DFT results

CsKAgSb [Ama2], (110) surface, 12.8 Å film by r²SCAN => γ_surf 0.50 J/m²
ScAuZnIn (110) [F4̄3m, cubic], 11.7 Å thin film by r2SCAN+SOC (remark: doubtful: it includes the strain energy of another functional's geometry) => γ_surf 0.94 J/m²
YAlSi (101̄0) [P6̄2m, hexagonal], 6.0 Å thin film by r²SCAN => γ_surf 1.16 J/m²
Sr₃NBi (112̄0) [P6₃/mmc, hexagonal], 14.5 Å thin film by r2SCAN+SOC (remark: doubtful: it includes the strain energy of another functional's geometry) => γ_surf 0.68 J/m²
ordered Hf₀.₅Zr₀.₅NbSi (100) [I4mm, tetragonal], 5.7 Å thin film by HSE (remark: doubtful: it includes the strain energy of another functional's geometry) => γ_surf 2.58 J/m²
La₂PtPd₂ (100) [Immm, orthorhombic], 12.4 Å thin film by r2SCAN+SOC (remark: doubtful: it includes the strain energy of another functional's geometry) => γ_surf 1.21 J/m²
Au₆CuIn₂ (001) [P4₂/mnm, tetragonal], 8.0 Å thin film by GGA-PBEsol => γ_surf 1.15 J/m²
Zr₂N₂O (110) [C2/m, monoclinic], 11.7 Å thin film by r²SCAN => γ_surf 2.00 J/m²